crystal; space group; method; result
RbMnBi; No. 129; rev-vdW-DF2; net moment 0.00 μB/atom
B4N2AsSb; P-4m2; DFT (LDA); density of states within about 0.2 eV of the Fermi level 0.125 states/eV per atom
TiNb2Ga3; No. 65; DFT-PBEsol; energy of formation -0.38 eV/atom
YPtPO; No. 129; DFT-r2SCAN; "reflectance at 589 nm 14.96 %; refractive index at 589 nm 2.255; extinction coefficient at 589 nm 0.111; refractive index at 193 nm 2.167; extinction coefficient at 193 nm 1.099"